ZrNiSe<sub>5</sub> (P2<sub>1</sub>/m)
functional: HSE06+D3
magnetic moment per atom: 0.00 μB/atom